Calculated properties

* Zr(0001) [P6_3/mmc] on SiO2(101) [I-42d]: r2SCAN+rVV10 shortest nearest-neighbor distance across the interface 2.12 Å
* TiAl(110) [P4/mmm]/YSF(10-10) [P6_3/mmc] Schottky contact: r2SCAN+rVV10 with HSE06 band edges (remark: this method failed a lab check: a barrier's change between two metals on one substrate) Schottky barrier to the conduction band 0.320 eV, Schottky barrier to the valence band 3.21 eV
* CuPd(110)–SrHfO3(001) (orthorhombic perovskite type) interface: r2SCAN+rVV10 vertical distance across the interface 1.99 Å
* PtGe(001) [Pnma] on Au(111) [Fm-3m]: r2SCAN+rVV10 ideal work of separation 2.00 J/m², shortest nearest-neighbor distance across the interface 2.42 Å, Φ(PtGe) − Φ(Au) -0.527 eV
* Ag(110) [Fm-3m]/Sr2PdO3(001) [Immm] Schottky contact: r2SCAN+rVV10 with HSE06 band edges (remark: this method failed a lab check: a barrier's change between two metals on one substrate) Schottky barrier to the conduction band 0.497 eV, Schottky barrier to the valence band 1.53 eV
* Ge0.875Sn0.125/Si0.28125Ge0.71875 heterojunction, strained to Si0.5Ge0.5 (001): HSE06 + SOC conduction band discontinuity ΔE_c (positive if higher in Si0.28125Ge0.71875) 0.0273 eV, valence band discontinuity ΔE_v (positive if higher in Ge0.875Sn0.125) 0.549 eV, computed bandgap of Si0.28125Ge0.71875 0.870 eV
* Ta2C(01-11) [P-3m1] on CuBr(110) [F-43m]: r2SCAN+rVV10 (remark: this method failed a lab check: work of separation) ideal work of separation 1.63 J/m²
* vertical ZrSeS/MoSi2N4 heterostructure of monolayers: r2SCAN+rVV10 with HSE06 band edges (remark: this method failed a lab check: barrier for holes) valence band discontinuity ΔE_v (positive if higher in MoSi2N4) 0.309 eV